Calculated properties

Calculations on LiOH (P4/nmm) with r2SCAN+rVV10 and r2SCAN yield an electron Frohlich coupling of 2.94, an electron polaron binding of 253 meV, an electron polaron mass of 1.3 m_e, a hole Frohlich coupling of 5.89 and a mean longitudinal polar phonon of 83 meV.